{"formula": "trigonal Al2 O6 W1", "sg": "P3̄1m", "case": "(112̄0)-oriented surface, film thickness 9.5 Å", "xc": "DFT-PBEsol", "E_vac − E_VBM [eV]": 7.4}
{"formula": "Ga4N3P", "sg": "R3m", "case": "(11-20) surface, 8.3 Å film", "xc": "hybrid DFT (HSE06)", "E_vac − E_VBM [eV]": 5.2}
{"formula": "monoclinic Ir1 Si1 Te1", "sg": "P2₁/c", "case": "(010)-oriented surface, film thickness 12.5 Å", "xc": "DFT (LDA)", "E_vac − E_VBM [eV]": 5.1}
{"formula": "HfSeTe", "sg": "F-43m", "case": "(110) surface, 11.0 Å film", "xc": "MS-PBEl", "E_vac − E_VBM [eV]": 5.1}